According to PBEsol, ordered Cd$_{0.5}$Zn$_{0.5}$S (P3m1) has a harmonic mean of the directional hole effective masses of 0.381 mₑ.
At the PBE+D3(BJ) level, orthorhombic CdSnO$_{3}$ shows a harmonic mean of the directional hole effective masses of 1.897 mₑ.
According to PBE, GaB4P5 (Cm) (+3.6% shear strain between [001] and [010]) has a harmonic mean of the directional hole effective masses of 0.315 mₑ, a strain energy E$_{s}$ of 5.881 meV/atom and a tangential stress of 3.946 GPa.
According to GLLB-SC, Ti2Si3C5 (P3m1) (at 2 GPa) (remark: doubtful) has a harmonic mean of the directional hole effective masses of 0.876 mₑ.
According to PBEsol, ordered Hg$_{0.4}$Mg$_{0.6}$S$_{0.8}$Se$_{0.2}$ (R3m) (remark: doubtful: the gap is so narrow that the bands may be inverted) has a harmonic mean of the directional hole effective masses of 0.170 mₑ.
At the LDA+U level, Ge$_{2}$CO$_{2}$ (I-4m2) shows a harmonic mean of the directional hole effective masses of 0.617 mₑ.
According to PBEsol, K2Sn2O3 (I213) has a harmonic mean of the directional hole effective masses of 0.199 mₑ.
At the r2SCAN level, SnGe2SiO8 (Pmmm) shows a harmonic mean of the directional hole effective masses of 1.399 mₑ and a configurational energy (Imm2 ordering taken as zero) of 10.09 meV/atom.
According to r2SCAN, HfSiO4 (I41md) (at 15 GPa) has a harmonic mean of the directional hole effective masses of 1.629 mₑ.
According to LDA, Na$_{2}$SeO$_{3}$ (P321) (ε$_{biax}$ = +1.5% in the (0001) plane) has a harmonic mean of the directional hole effective masses of 7.298 mₑ.
At the r2SCAN level, Mg$_{2}$SnS$_{3}$ (Immm) shows a harmonic mean of the directional hole effective masses of 0.239 mₑ.
At the PBEsol level, Mg$_{3}$P$_{2}$ (P-3m1) shows a harmonic mean of the directional hole effective masses of 0.297 mₑ, a G$_{H}$ of 30.24 GPa, a Young's modulus (Voigt–Reuss–Hill average) of 78.44 GPa, a C11 of 118.1 GPa and a C12 of 55.70 GPa.
According to PBEsol, NaCuS (P4/nmm) (ε$_{biax}$ = +3% in the (001) plane) (remark: doubtful: the gap is so narrow that the bands may be inverted) has a harmonic mean of the directional hole effective masses of 0.257 mₑ.
At the optB86b-vdW level, ordered GaTe$_{0.25}$Se$_{0.25}$S$_{0.5}$ (P3m1) shows a harmonic mean of the directional hole effective masses of 0.254 mₑ.
At the PBEsol level, alumotantite (AlTaO$_{4}$) (ε$_{biax}$ = +1% in the (001) plane) shows a harmonic mean of the directional hole effective masses of 1.443 mₑ, a strain energy E$_{s}$ of 2.453 meV/atom and an average in-plane normal stress (+ tensile, − compressive) of 4.179 GPa.
At the PBE level, La$_{4}$MgOS$_{6}$ (P6$_{3}$mc) shows a harmonic mean of the directional hole effective masses of 0.863 mₑ.
At the PBEsol level, CuAu-ordered GaAs$_{0.5}$P$_{0.5}$ (P-4m2) shows a harmonic mean of the directional hole effective masses of 0.143 mₑ.
At the PBE+D3 level, ordered CdS$_{0.25}$Se$_{0.25}$Te$_{0.5}$ (Pm) (remark: doubtful) shows a harmonic mean of the directional hole effective masses of 0.130 mₑ.
According to r2SCAN, ordered Sc$_{0.5}$In$_{0.5}$N (Pna2$_{1}$) (remark: doubtful) has a harmonic mean of the directional hole effective masses of 2.622 mₑ.
According to GLLB-SC, Mg3SSe2 (Imm2) (remark: doubtful) has a harmonic mean of the directional hole effective masses of 1.174 mₑ.
According to mBJ, β-LiGaO$_{2}$ has a harmonic mean of the directional hole effective masses of 1.671 mₑ.
At the PBE+D3(BJ) level, ordered Ge$_{0.5}$Si$_{0.5}$N (R3m) shows a harmonic mean of the directional hole effective masses of 0.951 mₑ.
At the revPBE level, Al2Sc3N5 (C2/m) shows a harmonic mean of the directional hole effective masses of 0.428 mₑ.
At the LDA level, SrC2-II (C2/c) (-3% uniaxial strain along [001]) (remark: doubtful) shows a harmonic mean of the directional hole effective masses of 3.615 mₑ.